Computed values

The (010) surface of CdZn3S3Se (space group Cm) (5.9 Å film) was studied in PBEsol, where its γ_surf equals 0.44 J/m2.